[HSE] lithium manganese antimonide (LiMnSb) (P4/nmm) (remark: not the ground state): maximum site-projected spin moment = 4.687 Bohr magnetons, density of states within about 0.2 eV of the Fermi energy = 0.123 states/eV per atom, spin polarization P close to the Fermi level = -15.65 %
[TASK] thallium manganese tin selenide (Tl2MnSnSe4) (I-42m): maximum site-projected spin moment = 4.522 Bohr magnetons
[RS-DDH] barium nickel oxide (Ba3NiO4) (R-3c): maximum site-projected spin moment = 1.466 Bohr magnetons
[EV93] rubidium vanadium fluoride (Rb2VF4) (I4/mmm), +1% biaxial strain in the (001) plane, other dimensions held: maximum site-projected spin moment = 2.696 Bohr magnetons